DFT results

BP (F-43m) at 6.25% O occupancy of the P site (2.7×10²¹ O atoms per cm³), periodically repeated neutral impurity with 3m point symmetry, at the pure host's r2SCAN lattice constants, SOC not included by HSE06 on r2SCAN geometries (remark: not checked against measurements) -> calculated intrinsic band gap of the host material 1.964 eV
the reaction CH3CH(CH3)NCHCHNC(CH2)CH3* → CH3CH(CH3)NCH* + CH3C(CH2)NCH* on Ni/Si-terminated NiSi(010) (axes b < a < c) by harmonic transition-state theory on rev-vdW-DF2 (remark: this method missed its lab check on barriers; the saddle has no imaginary mode on a rigid slab) -> log10 k$_{fwd}$ (s⁻¹) at 200 °C -1.0, log10 k$_{fwd}$ (s⁻¹) at 300 °C 1.5, log10 k$_{fwd}$ (s⁻¹) at 400 °C 3.2, common logarithm of the rate constant of the back reaction in s⁻¹ per site, at 300 °C and unit coverages 0.0, log10 of the reactive sticking coefficient at 300 °C 0.0
amorphous In-Zn oxide (In:Zn = 1:2), O atom (of a hydroxyl; neighbours In at 2.09 Å (which has 5 O), In at 2.17 Å (6 O); H at 0.980 Å; 0.98 Å from the defect) at interstitial H (charge +1; as a hydroxyl; nearest metals Zn at 2.3 Å, In at 2.6 Å, In at 2.8 Å, In at 2.9 Å and Zn at 3.2 Å), 1 eV broadening, energy scale calibrated to ZnO's measured peak by LAK with a full core hole on r2SCAN geometries (remark: not checked against measurements; a learned potential made the glass) -> O K-edge XAS peak cross-section (1st of 2 peaks) 1.00 Mb, σ$_{peak}$ (O K-edge, 2nd of 2 peaks) 1.23 Mb
hydroxylated (-111) surface of monoclinic ZrO$_2$ with 4.5 bridging OH groups per nm², surface Zr atom (bonded to 6 O, and to C of the adsorbate; 1.2 Å below the adsorbate-free surface's top heavy atom) beside intact adsorbed MgCp2, θ = 0.75 nm⁻² by PBEsol ΔSCF on r2SCAN+rVV10 geometries (remark: its lab check passed, but had no case like this; partly dissociated, with a bond stretched by over 18%; a bond of the surface opens; less sure, as electrons probably drifted into a level that the hole pulls down; less sure for a transition metal in a compound) -> E$_B$(Zr 3d5/2) − E$_B$(substrate Zr 3d5/2) 0.11 eV
RuAl (Pm-3m), Zr on Al's site by PBEsol on r2SCAN geometries (remark: not checked against measurements) -> heat of solution of zirconium (references: bulk Zr and bulk Al) -0.02 eV
O adsorbed on clean Pd(111), coverage 11.4 nm⁻², removal of one surface atom as PdO(g), 0.79 nm² supercell by rev-vdW-DF2//r2SCAN+rVV10 (remark: not checked against measurements; a rebuilt layer, which a real surface needn't reach; an upper bound; its electronic state is in doubt; r2SCAN+rVV10's magnetism here may be an artefact) -> minimum removal energy over the sites sampled, any ligands coming from the surface 4.22 eV
dissociation of adsorbed SiH$_3$CH$_3$ into adsorbed SiH$_2$CH$_3$ and adsorbed H on Ni-terminated δ-Ni$_2$Si(100), axes ordered b < a < c, at a PF$_3$ precoverage of 2.9 nm⁻², supercell area of 1.05 nm² by harmonic transition-state theory on optB88-vdW//rev-vdW-DF2 (remark: the same calculation in rev-vdW-DF2 missed its lab check on clean surfaces' barriers; the layer rearranges into a higher form than its reference, and a lower one may exist) -> common logarithm of the rate constant of the back reaction in s⁻¹ per site, at 300 °C and unit coverages 8.0, log₁₀ of the reaction probability per gas-surface collision at 300 °C, without blocking by the layer 0.0
p(2×2) asymmetric-dimer reconstruction of clean Si(100), Ta atom (in C12H29N3Ta; bonded to 3 N, and to Si of the surface) of reacted Ta(NtBu)(NEt2)3 (split into C12H29N3Ta (on Si) and C4H10N (on Si)), θ = 0.42 nm⁻² by r2SCAN ΔSCF on r2SCAN+rVV10 geometries (remark: its lab check passed, but had no case like this; its calibration, in a metal, may not carry over; other products may be lower; less sure, as electrons probably drifted into a level that the hole pulls down; less sure for a transition metal in a compound) -> binding energy E$_b$ of the tantalum 4f7/2 level with respect to the vacuum level of the surface without adsorbates (calibrated to one measured line) 29.54 eV
surface step Ru(acac)2(CO)$_2$* → Ru(acac)2(CO)* + CO* on a slab of Ru(0001) carrying 12.6 preadsorbed Si atoms per nm², 1.59 nm² cell, acac: acetylacetonate by r2SCAN+rVV10//rev-vdW-DF2 (remark: the same calculation in rev-vdW-DF2 missed its lab check on clean surfaces' barriers; the surface itself rearranges; an adsorbed state may be short-lived; the layer has a lower arrangement that the search missed; the search may have missed a lower arrangement of the layer; DFT didn't follow the whole path) -> activation barrier relative to the adsorbed reactant 1.11 eV
amorphous mixed oxide of indium, gallium and zinc in the atomic proportions 4:1:1, O atom (bonded to 3 In and 1 Ga at 1.96 to 2.27 Å), quenched structure 5, no defects by LAK on r2SCAN geometries (remark: such values missed their lab check; a learned potential made the glass) -> oxygen-17 quadrupolar coupling C_Q -2.06 MHz
amorphous InZnO_x (In/Zn = 5/1), O atom (bonded to 3 In at 2.05 to 2.13 Å), quenched structure 3, no defects by r2SCAN with semicore states (remark: such values missed their lab check; a learned potential made the glass) -> oxygen-17 quadrupolar coupling C_Q 3.89 MHz
Ba- and Ta-codoped o-ZrO$_2$ (Pca2₁), Ba at 3.12% and Ta at 6.25% of the cation sublattice, fully relaxed, one Zr$_{29}$Ta$_2$BaO$_{64}$ SQS, uniform shift-across (SA) switching path through Pbcm, O passing through the cation planes by HSE06 on r2SCAN+rVV10 geometries -> calculated band gap (at the transition state) 5.0 eV
W$_5$Si$_3$ (No. 140), Cl at a vacancy of W near W on Si's site, replacing one 8h Si atom by RPBE + defect scattering theory (remark: not checked against measurements; spin-orbit coupling would change it) -> Δρ$_0$,avg/c in the dilute limit 85.8 μΩ cm per at.%
H-saturated 4H-SiC(000-1) (one H on each topmost C) after 6.1 H/nm² of adsorption, reaction 1/2 H2(g) → H(surface), 0.98 nm² supercell by HSE06//r2SCAN+rVV10 (remark: r2SCAN+rVV10 missed its lab check on metals; a rebuilt layer, which a real surface needn't reach; on the hexagonally stacked one of this polytype's two terraces) -> coverage-averaged reaction energy, 0 → this coverage 0.10 eV, mean energy of reaction for raising the coverage from 4.1 per nm² to this value -0.46 eV
TiN(001)/m-HfO$_2$(010)/TiN(001) stack with 7.5 extra O atoms per nm², N atom (bonded to 1 C at 1.42 Å and 4 Ti at 2.16 to 2.22 Å; bonded to the added C; in the electrode's outer plane) at C on O's site (1.0 Å outside the electrode's outer plane) in a stack by PBEsol ΔSCF on r2SCAN geometries (remark: atoms' shifts narrowly missed their lab check; one small model of the interface; includes a wider rearrangement of the stack; atoms move off their sites) -> change in the same atom's N 1s binding energy on introducing the defect 1.52 eV, N 1s core-level shift in the initial-state approximation, with respect to the same atom in the absence of the defect 1.37 eV, final-state relaxation contribution to the N 1s BE shift vs. the same atom with no defect 0.15 eV
alpha-Al$_2$O$_3$, scandium replacing aluminum (Sc$_\text{Al}$), charge +1, spin 1/2, about C1 symmetry, nucleus: Al with 5 O at 1.78 to 1.97 Å, 2.4 Å from the atom with the most spin by r2SCAN on HSE06 geometries -> ²⁷Al quadrupolar coupling constant 5.94 MHz, spin density integrated over the atom's Voronoi cell 0.000 electrons